Calculated properties

Calculations on an oxygen divacancy (VO–VO) in θ-Al₂O₃ (charge +1, spin 1/2, on the O site with 3 Al at a mean 1.83 Å and the O site with 3 Al at a mean 1.79 Å, about C1 symmetry, nucleus: Al with 3 O at 1.77 to 1.82 Å, 2.62 Å from the atom with the most spin) with DD-PBE0 on HSE06 geometries (remark: this charge is never the stable one; the isotropic part lacks core polarization) yield a ²⁷Al isotropic hyperfine coupling constant of 129 MHz and a ²⁷Al anisotropic hyperfine constant b (A∥ = a + 2b) of 8.03 MHz.
Calculations on C2H6 adsorbed on bare AlN(10-10) (coverage 1.08 per nm², intact) with HSE06-D3//r²SCAN+rVV10 (remark: not checked against measurements) yield an adsorption energy (negative if bound) of -0.59 eV.
With HSE06-D3(BJ)//r²SCAN+rVV10, we obtain for the etch step (*O)3Si(OH) + HF(g) + HF(g) → (*O)3SiF + HF(g) + H2O(g) (HF replacing OH, with a second HF as the proton's relay) on amorphous SiO₂ terminated with free OH groups at 1.4 per nm² (Si site, reactant r(Si-O) = 1.62, 1.64, 1.64, 1.66 Å, rupture of the 1.62 Å bond, A_cell = 1.45 nm²) (remark: r2SCAN+rVV10 missed its lab check on barriers; one patch of a glass that a learned potential made; one site of one small amorphous model; other bonds change too; the surface is metastable, as it has a lower form) an E_act (adsorbed reactants → TS) of 1.03 eV.
Calculations on the etch step *NbOCl + *Cl → NbOCl2(g) (the Nb is an adatom, and takes Cl from the terrace) on Nb(110) + 4.9 Cl nm⁻² (terrace) (simulation cell with a 1.23 nm² cross-section parallel to the surface) with RPBE//r²SCAN+rVV10 (remark: not checked against measurements; the saddle may be that of another motion) yield a reverse activation energy from the adsorbed products of 0.12 eV.